Computed values

With DFT (PBEsol), we obtain for the (11-20) surface of CdZnSeTe [R3m] (4.3 Å film) an ionization potential of 5.6 eV.
With RPBE, we obtain for a neutral N vacancy (next to 1 Ge and 2 Si) in Ge3Si3N8 [R3] (28-atom cell, from the pure elements) (remark: doubtful: it includes the strain energy of another functional's geometry) a formation energy of 3.5 eV.
Calculations on an isolated sheet of 2H-WSSe (1 layer) with r²SCAN+rVV10 (remark: doubtful) yield an ionization potential of 5.3 eV.
With PW91, we obtain for the (100) surface of TaNO [C2/m] (12.4 Å film) an ionization potential of 6.9 eV.
With r²SCAN+rVV10, we obtain for the rutile SnO2(001) surface (4.9 Å film) an ionization potential of 6.5 eV. In experiments on SnO2 (P42/mnm), the ionisation energy is 8.6 eV.
Calculations on a neutral vacant sulfur site (VS) (next to 3 Ta) in TaWS4 [P-6m2] (24-atom cell) with DFT (r2SCAN) (remark: doubtful) yield a density of states within about 0.4 eV of the Fermi level of 0.227 states/eV per atom.
Calculations on a neutral vacant silicon site (VSi) (site 1 of 4) in TiTaSi4 [Amm2] (30-atom cell, from the pure elements) with DFT (PBEsol) yield a formation energy of -0.2 eV.
Calculations on a sheet of Sn3GeO4 [P21] (1 layer) with rev-vdW-DF2 (remark: doubtful) yield an electron affinity of 3.0 eV.
With DFT (LDA), we obtain for CuAu2 [C2/c] a density of states within about 0.2 eV of the Fermi level of 0.279 states/eV per atom.
Calculations on the Pb2CGe(11-20) surface [R3m] (6.6 Å film) with r²SCAN+SOC yield a calculated band gap of 0.0 eV.
Calculations on a copper dopant on a nickel site (CuNi) (site 3 of 3) in PdNi3Si4 [Pm] (1 in 12) with DFT (PBEsol) yield a density of states within about 0.4 eV of the Fermi level of 0.288 states/eV per atom.
With DFT (PBE), we obtain for MoGeSi [I4mm] a lowest optical phonon at the zone centre (negative if imaginary) of 191.8 cm⁻¹.
With DFT (PBEsol), we obtain for the (010) surface of FePdNi [Imm2] (7.0 Å film) a density of states within about 0.2 eV of the Fermi level of 1.161 states/eV per atom, a spin polarisation near the Fermi level of -72.03 % and a largest spin moment on one atom of 3.039 μB.
Calculations on a zirconium dopant on a titanium site (ZrTi) in β-TiCl3 [P63/mcm] (16.7% Zr) with PBE+D3(BJ) (remark: doubtful) yield a density of states within about 0.4 eV of the Fermi level of 0.470 states/eV per atom.
With DFT (PBEsol), we obtain for the (11-20) surface of CuPt-ordered In2AsSb [R3m] (8.9 Å film) an ionization potential of 4.7 eV.
Calculations on the Sn3Se2Te(100) surface [Immm] (4.4 Å film) with DFT (PBE) yield a surface energy of 0.1 J/m2.